First-principles data

crystal; space group; functional; me* [m₀]
Zn2Tl3KF8; P-3m1, trigonal; r2SCAN; 0.62
LiTl(BF4)2; R-3; r2SCAN; 1.10
C6H12CaO14P2; P-1, triclinic; r2SCAN+rVV10; 3.60
PrKP4O12; C2/c, monoclinic; r2SCAN; 0.54
Cr2SrBaO8; R-3, rhombohedral; r2SCAN; 11.00
CaSr3Se4; Cmmm, orthorhombic; r2SCAN+rVV10; 0.41
AlSrTlF6; Imma, orthorhombic; r2SCAN; 0.94
C6H6Br2Cl2CuN4; P21/c, monoclinic; r2SCAN+rVV10; 6.60
ScAuSrTe3; P21/m, monoclinic; r2SCAN+rVV10; 0.45
SrBiO4B; P21/c, monoclinic; r2SCAN; 1.10
Y2SeS2; Immm, orthorhombic; r2SCAN+rVV10; 0.48
C12H20ClN5; P-1, triclinic; r2SCAN+rVV10; 26.00